Calculated properties

## PdRe₃ (P6₃/mmc)
r2SCAN results
ω_p: 4.81 eV
root mean square (RMS) electron velocity on the Fermi surface: 6.25 ×10⁵ m/s
bulk resistivity × electron mean free path: 14.4 ×10⁻¹⁶ Ω m²
minimum plasma frequency: 4.19 eV
largest principal plasma frequency: 5.87 eV
resistivity × MFP along the best axis: 10.4 ×10⁻¹⁶ Ω m²

## MnP-type TeZr
r2SCAN results
imaginary part of the interband dielectric function at 3 eV: 13
imaginary part of the interband dielectric function at 5 eV: 11

## Cd₂S₄Si (I4̄2m)
r²SCAN+rVV10 results
shear modulus of elasticity: 14.7 GPa
Young modulus: 39.1 GPa
lateral contraction ratio ν: 0.33
mass per unit volume: 3.73 g/cm^3
bulk modulus: 38.8 GPa
universal anisotropy index A^U: 1.4

## ordered SnTe₀.₈S₀.₂ (I4/mmm)
r²SCAN+rVV10 results
ω_p: 0.89 eV
root mean square (RMS) electron velocity on the Fermi surface: 4.58 ×10⁵ m/s
bulk resistivity × electron mean free path: 318 ×10⁻¹⁶ Ω m²
minimum plasma frequency: 0.71 eV
largest principal plasma frequency: 0.96 eV
resistivity × MFP along the best axis: 279 ×10⁻¹⁶ Ω m²